Q: What does PBEsol give for the (1 1 0) surface plane of orthorhombic MnFeNi2 (Pmmm) (8.1 Å thick film) (remark: not the ground state)?
A: The surface energy σ is 2.47 J/m^2.

Task: estimate the MACE-MPA-0 (machine-learned potential) result for the (010) surface of InGa5P6 (Cm) (17.5 Å film).
Answer: surface energy σ 0.68 J/m^2

Q: What does MEAM (force field) give for the (11-20) surface plane of rhombohedral FePd (R-3m) (8.0 Å thick film)?
A: The surface energy σ is 2.02 J/m^2.

Task: estimate the revPBE result for the (0 0 1) surface plane of orthorhombic NiGe (Pnma) (5.7 Å thick film) (remark: doubtful: it includes the strain energy of another functional's geometry).
Answer: surface energy σ 1.23 J/m^2